Calculated properties

We ran transition-state theory on rev-vdW-DF2//r²SCAN+rVV10 on the reaction Hf(MeCp)2Me(OMe) → C14H19HfO* + H* (by C-H scission; Hf(MeCp)2Me(OMe) = methoxo(methyl)bis(methylcyclopentadienyl)hafnium) at a full inhibitor layer of ethanol (bound by EtOH → C2H5O* + ½ H2; 6.7 per nm²), less one molecule per cell, on bare W(110) slab (1.48 nm² cell, gas at 10 Pa) (remark: not checked against measurements; the reference layer relaxed to a lower form; with estimated vibrations) and found that its Arrhenius parameter Ea for the rate constant from the adsorbed state at 250 °C is 1.98 eV, its base-10 logarithm of the unimolecular rate constant from the adsorbed state in s⁻¹ at 250 °C is -8.4 and its decadic logarithm of the reaction probability per incident molecule at 250 °C is -22.7. We ran HSE06 (relaxed in HSE06) on interstitial H in amorphous InGaZnO4 (cooling rate of 270 × 10¹² K/s) (168-atom sample no. 2, Fermi level at the conduction band minimum, against ½H2) (remark: a learned potential made the glass; not checked against measurements; includes a lasting rearrangement of the glass) and found that its defect formation energy at the lowest-energy site (q = -1, OH beside two trapped electrons) is -0.27 eV. When the reaction cyclo[C(CH2CH3)CH2CH2CH2CH]* → cyclo[C(CH2CH3)CH2CH2CHCH]* + H* on Ru(10-11) is calculated with r²SCAN+rVV10//rev-vdW-DF2 (remark: not checked against measurements), the ΔrE for separately adsorbed species is -0.79 eV. When molybdenum at the zinc position in B4 OZn (charge +4, no free-carrier scattering, 1e20 defects/cm³, averaged over directions) is calculated with PBEsol (partly with r²SCAN force constants) + T-matrix and Boltzmann transport (remark: the same calculation in r2SCAN missed its lab check on dopants that give free carriers; the change in the bonds probably reaches beyond the atoms calculated; rough, as a distortion around the defect is nearly unstable), the lattice thermal conductivity at 300 K with defect scattering from the mass difference only is 43.3 W/m-K. We ran LAK with a full core hole on r²SCAN geometries on an O atom (of a hydroxyl; neighbours In at 2.12 Å (which has 5 O), In at 2.16 Å (5 O), Zn at 2.46 Å (5 O); H at 1.040 Å; 1.04 Å from the defect) at interstitial H (charge +1; as a hydroxyl; nearest metals Zn at 2.4 Å, In at 2.5 Å, Zn at 2.6 Å, In at 2.7 Å and Zn at 2.7 Å) in amorphous In-Zn oxide (In:Zn = 1:1) (1 eV broadening, energy scale calibrated to ZnO's measured peak) (remark: not checked against measurements; a learned potential made the glass; includes a lasting rearrangement of the glass) and found that its O K-edge absorption intensity at the top of peak 1 of 4 (as a cross section) is 0.63 Mb, its peak absorption cross section at the oxygen K edge (2nd peak out of 4) is 0.69 Mb, its O K-edge absorption cross section at the 3rd of 4 peaks is 1.56 Mb and its σ_abs at the 4th of 4 O K-edge maxima is 0.41 Mb. When gaseous CdF2 (name: cadmium difluoride) is calculated with r²SCAN-D4//ωB97X-D3(BJ) (remark: this method's mean absolute error is over its lab check's limit), the vertical IE is 12.20 eV. When gaseous phenol⁺ (doublet, cation of: phenol) is calculated with ωB97X-D3(BJ), the vibrational zero-point energy is 2.874 eV. When a loss peak (mostly the symmetric N-H stretch of weakly hydrogen-bonded NH2 bonded to Si) in the infrared difference spectrum (after less before, reacting groups only, field normal to the surface, 20 cm-1 line width) of the step N-H* + HfCl4 → N-HfCl3* + HCl on α-cristobalite SiO2(101) with 4.9 NH2 per nm² (1.6 nm² cell) is calculated with r²SCAN+rVV10 (remark: not checked against measurements; one of several forms of this termination; the product may have lower forms), the lost infrared intensity, normalised to one cell and quoted for a single line of matching height is 17 km/mol. When electron attachment to an isolated Ir(PF3)2 molecule with dissociation into neutral Ir(PF3) and the PF3⁻ anion is calculated with B2GP-PLYP-D3(BJ)//ωB97X-D3(BJ) (remark: not checked against measurements), the thermochemical threshold Eth(0 K) is 1.98 eV. When carbon at the oxygen position paired with carbon at the oxygen position in ordered Hf0.5Zr0.5O2 in Pc (polar orthorhombic phase, Hf and Zr in alternate (001) planes, charge -2, on the O site with 2 Hf at 2.12 to 2.24 Å and 2 Zr at 2.15 to 2.26 Å and the O site with 2 Zr at 2.03 to 2.16 Å and 1 Hf at 2.13 Å, atom: Hf with 5 O at 2.04 to 2.20 Å and 2 C at 2.15 to 2.24 Å, 2.1 Å from the defect) is calculated with PBEsol ΔSCF on r²SCAN geometries (remark: such values missed their lab check, which had only other elements; the frozen core may make Hf's shifts 10 to 20% too large), the Hf 4f BE shift vs. pristine crystal is -1.40 eV. We ran HSE06 hybrid DFT on a Si dangling bond (backed by two Si and one O) with added NH2 near the interface of HfO2 on Si(001) (0.5 Å into the Si from interface 1, the upper (001) face of Si against HfO2) (remark: one site in one model; the site was built around H, so may be tight; a lower structure may be missing; not checked against measurements) and found that its passivation reaction energy (negative if exothermic) exchanging atoms with N2 molecules and H2 molecules (Fermi level at mid-gap of Si) is -2.49 eV and its energy change on passivation by NH3, giving off 1/2 H2, with the Fermi level at the centre of the silicon band gap (negative if energy is released) is -1.38 eV. We ran HSE06 + transition-state theory with a kT/h prefactor on a twofold-coordinated N with a dangling bond (bonded to two Si) near the Si3N4/Si(001) interface (1.6 Å into the amorphous Si3N4 from interface 1, total charge +1, reaction: among the atoms of N-H + H on an anion, a step that breaks Si-Si, N-H and N-H and forms Si-N, Si-H and N-H) (remark: one path at one site in one model; a more direct path may be much lower; more than one step, with one saddle converged; not checked against measurements) and found that its log10 of the ZPE-corrected forward rate constant in s⁻¹ at 125 °C is -32.8, its log10 of the ZPE-corrected forward rate constant in s⁻¹ at 400 °C is -13.9, its log10 of the reverse-reaction rate per second with zero-point vibrational energy correction, 125 °C is -40.2 and its log10 of the reverse-reaction rate per second with zero-point vibrational energy correction, 400 °C is -18.3. We ran r²SCAN+rVV10 on rev-vdW-DF2 geometries on an ordered monolayer of the thiol C11H24S (R-SH → RS* + ½ H2, R = undecyl) on unmodified copper (111) (4.55 molecules per nm², 1 per cell) (remark: not checked against measurements; without the metal adatoms that real thiolates bind) and found that its grafting energy per molecule from the vapour onto the ungrafted surface (favourable when negative) is -2.17 eV. When Be-doped anatase TiO2 with 1 Be substituting for Ti and 1 oxygen vacancy per 8 formula units (lowest arrangement found, stress-free, space group P1, the ideal anatase cell's axes a ≤ b) is calculated with DFT (PBEsol) (remark: the same calculation in PBEsol on the r2SCAN+rVV10 structure missed its lab check), the a-axis high-frequency permittivity ε∞ is 5.86, the optical dielectric constant along the b axis is 5.27 and the optical-frequency dielectric constant for E ∥ c is 5.46. We ran r2SCAN meta-GGA on an O vacancy near the interface of monoclinic HfO2(001) on amorphous SiO2 (5.9 Å into the monoclinic HfO2 from interface 1, total charge +2, reaction: H in the O vacancy + H on a nearby anion → the vacancy + H2) (remark: one path at one site in one model; the reactants have a lower arrangement; not checked against measurements) and found that its forward activation energy is 0.82 eV and its total-energy change from initial to final state is 0.73 eV. We ran PBE0-D3(BJ)//ωB97X-D3(BJ) on gaseous AlMe(hfac) (name: (hexafluoroacetylacetonato)(methyl)aluminium) (remark: not checked against measurements; a ground state's spin is unsure) and found that its EA_adiab is 1.32 eV and its anion VDE is 1.82 eV.